Computed values

crystal, functional, remark, result
delafossite PtCoO2(01-12) on top of skutterudite IrAs3(110), r2SCAN+rVV10, -, minimum interfacial distance 2.23 angstrom; interfacial dipole energy 0.768 eV
AlSi gate on amorphous HfO2, r2SCAN with HSE06 band edges, a learned potential made the glass; doubtful, Schottky barrier to the valence band 4.48 eV
"tetragonal Ba4Sb2O(001)/kesterite Cu2ZnSnS4(001) interface, lattice match 2", r2SCAN+rVV10 with HSE06 band edges, -, Ev(Ba4Sb2O) - Ev(Cu2ZnSnS4) 0.981 eV; Ec(Ba4Sb2O) - Ec(Cu2ZnSnS4) 0.607 eV
Fm-3m Mg2Si(110) on Fm-3m NaI(110), r2SCAN+rVV10, -, work of separation 0.668 J m⁻²; minimum interfacial distance 2.96 angstrom; interfacial dipole energy 1.31 eV